First-principles data

## Ag1 As1 Cd1 O4 [Pnma, No. 62]
DFT (r2SCAN) results
bulk modulus: 96 GPa

## (105) Mo1 Ta1 Ti1 surface [I4mm, No. 107]
DFT (r2SCAN) results
surface energy: 2.46 J/m²